Calculated properties

When CsH2PO4 (P21/m) (+3.38% shear strain between [001] and [010]) is calculated with HSE06@PBE, the calculated smallest direct gap is 7.291 eV. We ran mBJ on SnGeSi2O8 (Pm) and found that its calculated smallest direct gap is 3.738 eV. We ran DFT-r2SCAN on strontium zirconium titanium oxide (Sr2ZrTiO6) (Fm-3m, No. 225) and found that its calculated smallest direct gap is 2.926 eV. When lead zinc sulfide (PbZnS2) (P-4m2, No. 115) is calculated with BLYP, the calculated smallest direct gap is 1.541 eV. When HfZrO4 (HZO) (P-4m2, No. 115) (biaxially strained by +3% in the (100) plane, cell otherwise fixed) is calculated with WC, the calculated smallest direct gap is 4.114 eV. We ran DFT-PBEsol on Li2S (lithium sulfide) (Fm-3m, No. 225) (at 4 GPa) and found that its calculated smallest direct gap is 4.617 eV. When ZrO2 (tetragonal, P42/nmc) is measured, the smallest direct gap is 5.87 eV (film, nanostructure, 5 nm layers in Al2O3 nanolaminate, Al2O3 absorption subtracted, optical transmission and reflection). When ZrO2 (zirconia) (P42/nmc, No. 137) is calculated with DFT-PBEsol, the calculated smallest direct gap is 4.128 eV. When a nanosheet of strontium bismuth telluride (SrBi2Te4) is calculated with WC, the calculated smallest direct gap is 1.304 eV.